Simulation summary

With r2SCAN, we obtain for MoPAs (Cmc2_1) (-2.25% biaxial strain in the (001) plane) a cell length a of 3.131 Å, a cell length b of 11.25 Å, a c-axis lattice parameter of 5.238 Å, a volumetric mass density of 7.265 g/cc, a nearest-neighbor distance averaged over all atoms of 2.338 Å and a shortest center-to-vertex distance in the P coordination polyhedron of 2.284 Å.
With r2SCAN+rVV10, we obtain for Sn3Ge3Se2Te4 (Cm) (remark: doubtful: the cell's symmetry or starting geometry may have kept it from a lower structure) a cell length a of 22.93 Å, a cell length b of 4.229 Å, a c-axis lattice parameter of 7.350 Å, a nearest-neighbor distance averaged over all atoms of 2.787 Å, an angle β between the conventional lattice vectors a and c of 108.3 deg and a shortest center-to-vertex distance in the Ge coordination polyhedron of 2.648 Å.